crystal & space group & case & measured & theory & remark & theoretical Eg [eV] \\
\hline
HfRu2Cu & P4/mmm, #123 & - & - & HSE06 & - & 0.00 \\
FeCoPI & Pmm2, #25 & - & - & r2SCAN+rVV10 & - & 0.00 \\
Cd2Zn5Te7 & R3m, #160 & biaxially strained by -0.5% in the (0001) plane & - & r2SCAN & - & 1.36 \\
W2PtAl3 & R-3m, #166 & - & - & HSEsol+SOC & - & 0.00 \\
C16H4Cl4N4 & P-1, #2 & biaxially strained by -0.5% in the (010) plane & - & r2SCAN+D3(BJ)-ATM & - & 1.75 \\
Cs2Hg2Te3 & C2/m, #12 & - & - & evGW0@PBEsol & - & 1.01 \\
Cs2PdO2 & Immm, #71 & - & - & HSE06 & - & 2.41 \\
Ca2ScAgS4 & P2/m, #10 & -1.2% strain applied along the [100] axis & - & WC & - & 0.54 \\
BaS & P63/mmc, #194 & +4.5% [0001]/[11-20] shear strain & unstrained BaS (Fm-3m): band gap 3.78 eV & HSE06 & - & 2.86 \\
Ca5PdAu4 & P4/mmm, #123 & - & - & HSE06 & - & 0.00 \\
La2Zr2S7 & Fd-3m, #227 & - & - & CAM-B3LYP & - & 5.05 \\
MnGeO2 & P4/nmm & - & - & r2SCAN+rVV10 & - & 0.00 \\
MgTiRh4Zn2 & I-4m2 & - & - & HSE06 & - & 0.00 \\
Sr2Pt3AuGa4 & P-4m2, #115 & biaxially strained by +2% in the (001) plane & - & LAK & - & 0.00 \\
Cs2NaNbOBr5 & I4mm & - & - & MGGAC & - & 0.00 \\
C10H16N4O4 & P21/c, #14 & - & - & optPBE-vdW & - & 3.01 \\
Ta4PtCu3Al4 & Amm2, #38 & external pressure of 10 GPa & - & PBEsol & - & 0.00 \\
15R-SiC & - & +0.75% [11-20]/[1-100] shear strain & unstrained SiC (15R, R3m): band gap 3.02 eV & r2SCAN+D4 & - & 2.27 \\
CeIrAl4Ga2 & P4/mmm, #123 & - & - & LAK & - & 0.00 \\
BaRhCoSnSi & Imm2 & - & - & vdW-DF2 & - & 0.00 \\
Au7Co & Fm-3m, #225 & - & - & BLYP & not the ground state & 0.00 \\
CsLi2Cl3 & P-4m2, #115 & at the lattice parameters of CsLi2Br3 & - & HSE06 & - & 6.11 \\
Pt3Ni & P4/mmm & +1.6% uniaxial strain along [001] & - & AM05 & - & 0.00 \\
Cs4CdZnSn2 & C2/m & - & - & TPSSh & - & 0.87 \\